bare Mo(110), reaction EtOH → C2H5O* + H* (by C-H scission; EtOH = ethanol), 1.12 nm² cell
functional: r2SCAN+rVV10
remark: this method missed its lab check on barriers
activation barrier (from the adsorbed state): 0.70 eV
transition-state energy (relative to the separated reactants): -0.39 eV

4H-SiC(11-20) that is otherwise covered with H, reaction CH3* → CH2* + H* (decomposition of an adsorbed fragment; the group's H moves to a surface C atom that is bonded to its site) at two bonded surface atoms (Si-CH3 and bare C), 1.07 nm² supercell
functional: rev-vdW-DF2//r2SCAN+rVV10
remark: r2SCAN+rVV10 missed its lab check on barriers
activation barrier: 1.81 eV
reverse barrier: 1.73 eV

bare (100) face of TiN, reaction Ru(chd)(CO)3 → Ru(chd)(CO)2* + CO* (Ru(chd)(CO)3 = tricarbonyl(1,3-cyclohexadiene)ruthenium) at a full inhibitor layer of acetic acid (bound by AcOH → C2H3O2* + ½ H2; 5.6 per nm²), surface cell area 1.78 nm²
functional: r2SCAN+rVV10
remark: not checked against measurements; from a constrained structure, not a true saddle; its electronic state is in doubt
activation barrier (from the adsorbed state): 3.59 eV

uncovered Ru(0001) surface, etch step O3(g) → O (on 3 Ru) + O2 (on 3 Ru) (O3 breaking its O-O bond), 1.01 nm² supercell
functional: r2SCAN+rVV10
remark: not checked against measurements; no saddle was found
activation barrier (from the start of the path): 0.00 eV

Si(100)(2×1) with two F atoms per dimer (one on each Si), etch step (*Ge)2(*SiF)SiF + HF(g) → (*Ge)(*SiF)SiF2 + *GeH (HF breaking the Si-Ge back bond; Ge in place of two of the site's Si neighbours), cell area 1.18 nm²
functional: r2SCAN+rVV10
remark: this method missed its lab check on barriers
activation barrier (from the adsorbed state): 1.43 eV
transition-state energy (relative to the separated reactants): 1.02 eV
reverse barrier: 1.72 eV

methylated amorphous SiO2 with 2.8 Si-CH3/nm² and 1.4 OH/nm² (model of SiOCH), reaction O-H* + TiCl4 → O-TiCl3* + HCl, surface cell area 1.45 nm²
functional: rev-vdW-DF2//r2SCAN+rVV10
remark: r2SCAN+rVV10 missed its lab check on barriers; one patch of a glass that a learned potential made; the slab may have a lower form
activation barrier (from the adsorbed state): 0.50 eV
transition-state energy (relative to the separated reactants): 0.06 eV

otherwise unpassivated Ge(001)-(2×1) with Si in the topmost layer, reaction H* + H* → H2(g) (recombinative desorption) at neighbouring atoms of two dimers in one row (Si-H and Si-H), 2.56 nm² supercell
functional: rev-vdW-DF2//r2SCAN+rVV10
remark: r2SCAN+rVV10 missed its lab check on barriers; a bare dimer is flat rather than buckled in some state; a state with two lone dangling bonds may have a lower, spin-polarized form
activation barrier: 1.99 eV
reverse barrier (from the adsorbed products): 0.17 eV

Rh(111) + 1.0 F nm⁻² (terrace), etch step *Rh + *F → RhF(g) (the Rh is an adatom, and takes F from the terrace), 0.99 nm² supercell
functional: r2SCAN+rVV10
remark: not checked against measurements; r2SCAN+rVV10's magnetism here may be an artefact; the saddle may be that of another motion
activation barrier: 0.16 eV
reverse barrier (from the adsorbed products): 0.27 eV